1. cadmium cyanamide [I-4m2, tetragonal]: DFT-PBEsol softest optical mode frequency at q = 0 (negative if unstable) 124.3 1/cm, mean electronic dielectric constant ε_∞ 3.484, directionally averaged long-wavelength refractive index 1.867, optical birefringence (extraordinary minus ordinary) 0.571
2. Hf2CrMn3 [R-3m], -1.5% uniaxial strain along [1-100]: DFT-r2SCAN (remark: doubtful; without LO-TO splitting) highest Γ-point phonon frequency 347 1/cm
3. Zr2VAl3 [R-3m], -2.4% uniaxial strain along [0001]: TM net magnetization 0.1 μ_B/atom
4. aluminum tetraoxycarbide [I-4, tetragonal]: HISS calculated bandgap energy 5.4 eV
5. In3GaSbAs3 [Amm2, orthorhombic], biaxially strained by +3.6% in the (100) plane: SevenNet-0 (machine-learned potential) (remark: without LO-TO splitting) highest Γ-point phonon frequency 181 1/cm
6. CdZnSeTe [R3m, rhombohedral], fixed HgZnSeTe cell: DFT-PBEsol (remark: without LO-TO splitting) highest Γ-point phonon frequency 181 1/cm
7. intermetallic ZrNiCuAl [P-3m1, trigonal]: PET-OMat-S (machine-learned potential) elastic stiffness constant C44 58.56 GPa, Poisson's ratio (Voigt–Reuss–Hill average) 0.298, longitudinal sound velocity v_l (polycrystalline) 5.700 km s⁻¹, transverse sound velocity v_t of the polycrystalline aggregate 3.057 km s⁻¹, Debye temperature Θ_D from the average sound velocity 411.5 K
8. Pb3SrO4 [Pm-3m]: SevenNet-l3i5 (machine-learned potential) compression modulus 81 GPa
9. niobium diphosphide [C2/m, monoclinic]: DFT-r2SCAN atomic volume 16 Å³ per atom
10. SnSeS [P2/m]: r2SCAN+rVV10 highest Γ-point phonon frequency of the simulation cell 317.1 1/cm, excess enthalpy over a mechanical mixture of R-3m SnSe2 and R-3m SnS2 6.539 meV per atom
11. Bi3SbS3Te3 [Pm], -0.8% uniaxial strain along [010]: r2SCAN+D3(BJ) (remark: without LO-TO splitting) highest Γ-point phonon frequency 236 1/cm
12. Cu2ZnIn2Se3S2 [Cm, monoclinic]: GW (G0W0@HSE06) calculated direct gap E_g,dir 0.912 eV